1. Sr5Ga2As in I4/mcm: r2SCAN meta-GGA heat of formation -0.63 eV atom⁻¹
2. Au4In3Sn3 in P3m1: r2SCAN meta-GGA heat of formation -0.20 eV atom⁻¹
3. CaLa3N in Pm-3m: r²SCAN+rVV10 heat of formation -0.55 eV atom⁻¹
4. FeRhIr in I4mm: r2SCAN meta-GGA heat of formation -0.08 eV atom⁻¹
5. LaAgGe2S6 in C2/c: r2SCAN meta-GGA heat of formation -0.84 eV atom⁻¹
6. Ba5Bi3Cl in I4/mcm: r²SCAN+rVV10 heat of formation -1.45 eV atom⁻¹
7. K4NaF5 in R-3m: r2SCAN meta-GGA heat of formation -2.91 eV atom⁻¹
8. C17H16O3S in P-1: r²SCAN+rVV10 heat of formation -0.16 eV atom⁻¹
9. La5ZnGa2 in I4/mcm: r2SCAN meta-GGA heat of formation -0.42 eV atom⁻¹
10. Sr2CuAu4Si3 in P-4m2: r2SCAN meta-GGA heat of formation -0.50 eV atom⁻¹
11. Sc7Hf2 in P-31m: r2SCAN meta-GGA heat of formation 0.09 eV atom⁻¹
12. RaBr2F8 in I-4: r2SCAN meta-GGA heat of formation -1.85 eV atom⁻¹
13. YbBiBr6 in R3: r²SCAN+rVV10 heat of formation -1.34 eV atom⁻¹
14. Ni7Rh2Cu in P-1: r2SCAN meta-GGA heat of formation 0.02 eV atom⁻¹
15. Zr2Si2TeSe in P4mm: r2SCAN meta-GGA heat of formation -1.04 eV atom⁻¹
16. CuPdF4 in Pc: r2SCAN meta-GGA heat of formation -1.60 eV atom⁻¹